Calculated properties

At the DFT (r2SCAN) level, monoclinic AgAl$_{8}$IrPt$_{4}$ (space group #10) shows a mean distance between the silver site and the 14 closest atoms of 2.825 Å.